sodium lithium ruthenium oxide Na3Li2RuO4 (C2, #5) by DFT (PBEsol) -> atomic volume 13.0 Å3/atom
MoPt2SeS4Te (P1, #1) by r²SCAN+rVV10 -> atomic volume 21.5 Å3/atom
barium aluminum gallium oxide BaAlGaO4 (P63, #173) by SevenNet-0+D3(BJ) (machine-learned potential) -> atomic volume 15.6 Å3/atom
AgNi2Pd2Sn (Imm2) by DFT (PBEsol) -> atomic volume 14.8 Å3/atom